ωB97M-V//ωB97X-D3(BJ) run on gas-phase dissociation Mo(NtBu)F⁺ → MoF⁺ + NtBu (remark: not checked against measurements) finished: dissociation energy at 0 K = 5.07 eV
RPBE run on single Ru adatom on 1 ML pseudomorphic Mo/W(110) (remark: not checked against measurements; the added element's arrangement is assumed) finished: hopping diffusion barrier in the easiest direction = 0.690 eV
RPBE-D3//r²SCAN+rVV10 run on HF on fluorinated m-ZrO₂(001) (7.5 bridging F/nm²), coverage 0.93 per nm², reacted: split into F (on Zr) and H (on O), 1 F-H bond opened (remark: not checked against measurements) finished: reactive adsorption energy from the gas (negative if exothermic) = -1.12 eV
RPBE-D3//r²SCAN+rVV10 run on CO adsorbed on amorphous SiO2 with 4.1 Si-CH3 per nm², coverage 0.69 per nm², intact (remark: not checked against measurements; one small patch, and a learned potential made the glass) finished: adsorption energy (negative if bound) = -0.23 eV
ωB97M-V without VV10//ωB97X-D3(BJ) run on gaseous SnMe2(NH2), name: amidodimethyltin finished: dipole moment = 0.64 D
r²SCAN+rVV10 run on polar orthorhombic (Pca21) Hf0.5Zr0.5O2 with La on 6.25% of the cation sites and compensating vacancies on 1.56% of the O sites, (111) film at -3% biaxial strain, one quasi-random Hf15Zr15La2O63 cell finished: mean Bader charge of La = 2.14 e, mean Bader charge of Hf = 2.72 e, mean Bader charge of Zr = 2.67 e, mean Bader charge of O = -1.35 e
ωB97M-V/SMD//B3LYP-D4 run on aqueous Si–H oxidation of SiH₃-H with HO₂⁻ as the oxidizing agent, reactants plus 3 explicit H2O, etchant conc. 1 M, multistep oxidative route (remark: this method missed its lab check) finished: Gibbs energy barrier at 25 °C (largest rise from the reactants or any minimum reached first) = 82.4 kJ/mol, log10 of the Eyring rate per bond in s⁻¹ (25 °C, 1 mol/L of etchant) = -1.6, log10 of the second-order Eyring rate constant per bond in L mol⁻¹ s⁻¹ (25 °C, dilute limit) = -1.6
ωB97X-D3(BJ) run on gaseous Rh(dmae), name: (2-dimethylaminoethoxo)rhodium (remark: a ground state's spin is unsure) finished: Hirshfeld charge on the Rh atom = 0.15 e, Hirshfeld charge on the 2-dimethylaminoethoxo ligand = -0.15 e
r²SCAN run on Σ41 (910)[001] symmetric tilt grain boundary in fcc Rh finished: shortest Rh-Rh distance = 2.31 Å
DD-RSH-CAM run on wurtzite CdS (P63mc), interstitial Si (remark: a lower state may be missing; this method missed its lab check) finished: transition level above valence band (+2/0) = 2.32 eV, transition level below conduction band (+2/0) = 0.49 eV
LAK on r²SCAN geometries run on amorphous In-Ga mixed oxide with a molar In-to-Ga ratio of 3:1, In atom (neighbours O at 2.13, 2.15, 2.16, 2.16, 2.17 and 2.60 Å; nearest metal Ga at 2.97 Å; 4.24 Å from the defect) at an O vacancy (charge +1; the missing O was bonded to 2 In and 1 Ga; nearest metals Ga at 1.8 Å, In at 2.1 Å, In at 2.7 Å, In at 2.9 Å and In at 3.7 Å) (remark: not checked against measurements; a learned potential made the glass; the isotropic part lacks core polarization; this form is never the stable one in HSE06) finished: isotropic ¹¹⁵In hyperfine coupling = 51.5 MHz, principal ¹¹⁵In hyperfine value (smallest in size) = 49.9 MHz, principal ¹¹⁵In hyperfine value (middle in size) = 50.2 MHz, principal ¹¹⁵In hyperfine value (largest in size) = 54.4 MHz
harmonic transition-state theory on r²SCAN+rVV10//rev-vdW-DF2 run on elementary step HCN* + * → CH* + N* on RuAl(100) with Al termination (remark: the same calculation in rev-vdW-DF2 missed its lab check on barriers) finished: log10 of the forward rate constant in s⁻¹ (200 °C) = -4.6, log10 of the forward rate constant in s⁻¹ (300 °C) = -1.4, log10 of the forward rate constant in s⁻¹ (400 °C) = 0.8, log10 of the backward rate constant in s⁻¹ (300 °C, per site at unit coverages) = 1.7, log10 of the reaction probability per collision from the gas (300 °C) = -4.7
ωB97M-V/C-PCM//B3LYP-D4 run on Si-O bond-breaking step in wet etching of Ti silicate by aqueous HF plus H₃O⁺ (cluster model Si(OH)₃-OTi(OH)₃), microsolvated by 3 additional H2O, c(preassociated etchant) = 1 mol/L, associative path (remark: this method missed its lab check; the metal has fewer neighbors than in many solids, so may react far more easily than its film; the metal may hold too few waters; forms with a further bridge, which can be much lower, were left out) finished: Gibbs energy barrier at 25 °C (largest rise from the reactants or any minimum reached first) = 52.9 kJ/mol, log10 of the Eyring rate per bond in s⁻¹ (25 °C, 1 mol/L of preassociated etchant) = 3.5
r²SCAN molecular dynamics run on clean (100) surface of germanium with buckled dimers in a p(2×2) arrangement, recoil ejection of Ge from the surface, kick along the outward normal to the Ge atom, which has 4 Ge-Ge bonds to the surface and lies 1.62 Å below the highest atom, 1.28 nm² cell at 0 K, one trajectory after a recoil of 9.06 eV finished: kinetic energy of the Ge along the normal (at 102.8 fs) = 2.09 eV, kinetic energy of the Ge along the normal (at 125.41 fs) = 1.42 eV, kinetic energy of the Ge along the normal (at 152.13 fs) = 0.91 eV, kinetic energy of the Ge along the normal (at 189.4 fs) = 0.54 eV, kinetic energy of the Ge along the normal (at 237.26 fs) = 0.33 eV
PBEsol run on hexagonal wurtzite AlN, biaxially strained (-2%) (0001) film, monodomain state (remark: not checked against measurements) finished: elastic constant C11 = 415 GPa, elastic constant C12 = 165 GPa, elastic constant C13 = 110 GPa, elastic constant C33 = 412 GPa, elastic constant C44 = 103 GPa
r²SCAN ΔSCF on r²SCAN+rVV10 geometries run on Si(100)-(2×1) with every dimer capped by one NH₂ and one H, the NH₂ groups aligned on one side of the row, Cl atom (no bond to the surface; accepting 2 H bonds from N) of reacted HCl (split into Cl (with no bond to the surface) and H (on N)), θ = 0.85 nm⁻² (remark: other products may be lower) finished: core-level Cl 2p3/2 binding energy (from the vacuum level of the adsorbate-free surface, calibrated to one measured line) = 201.19 eV
DD-RSH-CAM run on 2H-tungsten diselenide, Pb_{W} center (remark: spin-orbit coupling matters here, and is left out) finished: transition level above valence band (0/-1) = 0.61 eV, transition level below conduction band (0/-1) = 0.90 eV, transition level above valence band (-1/-2) = 1.11 eV, transition level below conduction band (-1/-2) = 0.40 eV
RPBE//rev-vdW-DF2 run on cyclo[CH(SiH2)CHCHCHCH] adsorbed on Ni/Si-terminated NiSi(010) (axes b < a < c) (remark: the same calculation in rev-vdW-DF2 missed its lab check) finished: formation energy (against SiH4(g), CH4(g) and H2(g)) = 5.55 eV
optB88-vdW//rev-vdW-DF2 run on reaction Ni(tmeda)* → Ni(CH3N(CH2)CH2CH2N(CH3)CH3)* + H* on Al/Ni-terminated NiAl(110), tmeda: tetramethylethylenediamine (remark: the same calculation in rev-vdW-DF2 missed its lab check; the barrier may be too low, as DFT didn't follow the whole path) finished: activation barrier from the adsorbed reactant = 1.05 eV
r²SCAN+rVV10 run on SiH3 adsorbed on Ru(0001), with a quarter layer of O in hcp hollows (2×2), coverage 0.99 per nm², reacted: split into SiH2 (on O and Ru) and H (on Ru), 1 Si-H bond opened (remark: not checked against measurements; other products may be lower) finished: reactive adsorption energy from the gas (negative if exothermic) = -4.13 eV
ωB97M-V/C-PCM//B3LYP-D4 run on Ge-Ge bond-breaking attack of OH⁻(aq) on the Ge(GeH₃)(OH)₂-GeH₃ cluster model of germanium, extra explicit waters: 3, etchant: 1 M, mechanism: associative (remark: this method missed its lab check; the change with temperature is unreliable; ωB97M-V's barriers for Ge and SiGe are far above those from measured etch rates) finished: log10 of the Eyring rate per bond in s⁻¹ (80 °C, 1 mol/L of etchant) = 2.2
r²SCAN on r²SCAN+rVV10 geometries run on free-standing HfO₂ slab (parent phase: polar orthorhombic Pca21, orientation: (101), cation layers: 8), pristine surfaces, polar along [001], lateral lattice parameters relaxed, initial cell areas, faces identified by the initial polarization (remark: not checked against measurements) finished: energy of the crystal that it was cut from relative to the bulk monoclinic (P21/c) phase = 61.7 meV per cation
PBEsol ΔSCF on r²SCAN+rVV10 geometries run on 0.5 ML O(3-fold hollow)/Mo(110)-(2×1), C atom (in C6H13S; bonded to 3 H and C) of reacted HexSH (split into C6H13S (on Mo) and H (on Mo)), θ = 0.89 nm⁻² (remark: its lab check passed, but had no case like this; other products may be lower; the hole is probably overscreened in this small cell) finished: core-level C 1s binding energy (from the Fermi level, calibrated to one measured line) = 284.41 eV
RPBE on r²SCAN+rVV10 geometries run on shorted MIM structure with nickel-terminated NiAl(001) plates and a (001)-oriented P4mm PbTiO₃ insulator, 17 cation layers, TiO₂-terminated, CsCl-type NiAl strained to match the film, abrupt interfaces, single domain (remark: the same calculation in r2SCAN+rVV10 missed its lab check; carriers spilled into the film in r2SCAN+rVV10, so barriers and fields reflect a pinned band edge, not the interface; includes any change in the interface's bonding) finished: change in the electron barrier on polarization switching (pointing away from the electrode minus toward it) = 1.00 eV